barium neodymium palladium oxide BaNd2PdO5 in No. 127
functional: DFT-r2SCAN
remark: 4f moments left out
magnetic moment: 0.00 μB per atom

Ni5O4S in No. 194
functional: DFT-r2SCAN
magnetic moment: 0.00 μB per atom

F3InNTa in No. 36
functional: DFT-HSE06
magnetic moment: 0.00 μB per atom

C5S7Sc12 in No. 10
functional: DFT-r2SCAN
magnetic moment: 0.00 μB per atom

PtIr2OsP4Te4 in P1
functional: DFT-HSE06
magnetic moment: 0.00 μB per atom

tungsten boride W3B5 in No. 155
functional: DFT-r2SCAN
magnetic moment: 0.00 μB per atom

Ca3FeSb in Pm-3m
functional: DFT-r2SCAN
magnetic moment: 0.00 μB per atom

thallium tantalum sulfide TlTaS2 in No. 187
functional: r2SCAN+rVV10
magnetic moment: 0.00 μB per atom

dysprosium scandium aluminum oxide Dy2ScAlO6 in No. 14
functional: r2SCAN+rVV10
remark: 4f moments left out
magnetic moment: 0.00 μB per atom

lutetium bismuth selenide LuBiSe2 in No. 166
functional: r2SCAN+rVV10
magnetic moment: 0.00 μB per atom

tantalum tungsten palladium selenide Ta4WPd3Se in No. 129
functional: DFT-r2SCAN
magnetic moment: 0.00 μB per atom

PdSSe in No. 9
functional: r2SCAN+rVV10
magnetic moment: 0.00 μB per atom

AuIr9Sb10Sc2Zr8 in No. 8
functional: r2SCAN+rVV10
magnetic moment: 0.00 μB per atom

trizinc tellurate in No. 148
functional: DFT-r2SCAN
magnetic moment: 0.00 μB per atom

barium magnesium germanide BaMgGe in No. 129
functional: DFT-r2SCAN
magnetic moment: 0.00 μB per atom

germanium(IV) selenide in No. 14
functional: r2SCAN+rVV10
magnetic moment: 0.00 μB per atom

Al3La2O5Si3Th2 in No. 166
functional: DFT-r2SCAN
magnetic moment: 0.00 μB per atom

NaAgSiS3 in Cc
functional: revTPSS
magnetic moment: 0.00 μB per atom

scandium zirconium silicide ScZr4Si3 in No. 140
functional: DFT-r2SCAN
magnetic moment: 0.39 μB per atom

IrZn2 intermetallic in No. 63
functional: r2SCAN+rVV10
magnetic moment: 0.00 μB per atom

FeSi-type rhodium monogermanide
functional: DFT-r2SCAN
magnetic moment: 0.00 μB per atom

S6Sn3Te in No. 5
functional: r2SCAN+rVV10
magnetic moment: 0.00 μB per atom

SiC in Pnma
functional: DFT-HSE06
magnetic moment: 0.00 μB per atom

Ba3Ir3Al2 in P-62m
functional: vdW-DF3-opt2
magnetic moment: 0.00 μB per atom